Computed values

Cd2Mg4S3Se3 (space group #156)
functional: DFT-r2SCAN
density: 3.585 g/cm³
mean distance to the nearest neighbour: 2.515 Å
lattice constant a: 4.150 Å
lattice constant c: 20.35 Å
mean distance from the Mg site to its 4 nearest neighbours: 2.520 Å

BeCd3Se4 (space group P-43m)
functional: DFT-r2SCAN
density: 5.390 g/cm³
mean distance to the nearest neighbour: 2.419 Å
lattice constant a: 5.887 Å
mean distance from Be to its 4 nearest neighbours: 2.280 Å
mean distance from Cd to its 4 nearest neighbours: 2.651 Å

NiPt2Fe (space group #123)
functional: DFT-r2SCAN
density: 15.49 g/cm³
mean distance to the nearest neighbour: 2.651 Å
mean distance from Ni to its 12 nearest neighbours: 2.676 Å
mean distance from Pt to its 12 nearest neighbours: 2.676 Å
expt.: density 15.39 g/cm³ (ferronickelplatinum)

Pt2Cu3Al3 (space group P-62m)
functional: DFT-r2SCAN
density: 9.832 g/cm³
mean distance to the nearest neighbour: 2.537 Å
lattice constant a: 6.816 Å
lattice constant c: 2.778 Å
mean distance from the Pt site to its 11 nearest neighbours: 2.651 Å